First-principles data

compound	symmetry	case	method	remark	result
4H-silicon carbide	P6<sub>3</sub>mc	niobium incorporated on the silicon sublattice, 4H polytype, charge 0, spin 1/2, on the quasi-cubic site of Si, about C1 symmetry, nucleus: Si with 4 C at 1.86 to 1.90 Å, 3.22 Å from the atom with the most spin	DD-PBE0 on HSE06 geometries	not fully relaxed	net spin on the atom (in its Voronoi cell) 0.014 electrons
monoclinic hafnium oxide	-	sulfur-strontium pair (S<sub>O</sub>–Sr<sub>Hf</sub>), charge +1, spin 1/2, on the O site with 3 Hf at a mean 2.08 Å, about C1 symmetry, nucleus: Hf with 6 O at 2.02 to 2.21 Å and 1 S at 2.49 Å, 2.49 Å from the atom with the most spin	HSE06	this charge is never the stable one	net spin on the atom (in its Voronoi cell) 0.001 electrons; net d spin on the atom (in its PAW sphere) -0.002 electrons